DFT results

Within PET-OMAD-S (machine-learned potential), Rb$_{2}$O$_{8}$IBr [I$\bar{4}$m2, No. 119] (at 7.5 GPa) is found to have a volume of 15.9 Å³/atom. thiourea (thiocarbamide) phase VI (at 6 GPa) was studied in r2SCAN+D3(BJ), where its hole mass (harmonic mean over directions) equals 1.440 m_e. YCu$_{2}$As$_{2}$ [P$\bar{3}$m1, No. 164] was studied in MACE-MPA-0 (machine-learned potential), where its energy of formation equals -0.63 eV/atom. VRh3 [P63/mmc] was studied in DFT (PBEsol), where its density of states within about 0.2 eV of the Fermi level equals 0.598 states/eV per atom. Within vdW-DF3-opt1, COSe [R3m, No. 160] is found to have a bulk modulus of 8 GPa. ordered Mg$_{0.5}$Zn$_{0.5}$Se [Aem2, No. 39] was studied in PET-MAD-S 1.6 (machine-learned potential), where its shear modulus (Hill average) equals 22.76 GPa, its Young's modulus (Hill average) equals 59.84 GPa, its highest zone-centre vibration of the computed cell equals 310.2 cm⁻¹, its energy relative to the I-42d order equals -0.160 meV/atom, its Poisson's ratio (Hill average) equals 0.314 and its longitudinal speed of sound in a polycrystal equals 4.475 km/s. Co$_{3}$Al$_{2}$B$_{2}$ [Cmmm, No. 65] was studied in MACE-MPA-0 (machine-learned potential), where its volume equals 9.7 Å³/atom. Mo$_{2}$ZnC [R$\bar{3}$m, No. 166] was studied in RPA@r2SCAN, where its energy of formation equals 0.04 eV/atom. Within DFT (PBEsol), CuC$_{2}$N$_{3}$ (copper(I) dicyanamide) [Pnma, No. 62] (at 4 GPa) is found to have a volume of 11.2 Å³/atom. Within EAM (force field), AgCu$_{8}$ [C2/m, No. 12] is found to have a volume of 12.6 Å³/atom. Ta4W [I4/m] was studied in GAM, where its volume equals 17.8 Å³/atom. A 2D form of ZrSiTe (zirconium silicon telluride) (+3% uniaxial strain along a shortest lattice vector) was studied in DFT (PBEsol) (remark: without LO-TO splitting), where its top optical phonon equals 335 cm-1. Within SOGGA, CoFe$_{3}$Ni$_{4}$ [P4/mmm, No. 123] (+3% shear strain between [100] and [001]) is found to have a net moment of 1.48 μB/atom. Within DFT (PBEsol), CrRuFe2 [P4/mmm] (+2.4% uniaxial strain along [110]) (remark: doubtful) is found to have a mean transverse strain of -0.533 %. C$_{16}$Co$_{2}$F$_{24}$Se$_{8}$ [P$\bar{1}$, No. 2] (on the lattice of C16Co2F24S8) was studied in r2SCAN+rVV10, where its mean distance to the nearest neighbour equals 1.462 Å and its mean distance from the Se site to its first shell of neighbours equals 1.859 Å. Nb$_{6}$MnAl [Pm$\bar{3}$, No. 200] was studied in DFT (PBEsol), where its Poisson's ratio (Hill average) equals 0.316, its longitudinal speed of sound in a polycrystal equals 6.064 km/s, its transverse speed of sound in a polycrystal equals 3.143 km/s and its elastic Debye temperature equals 412.2 K.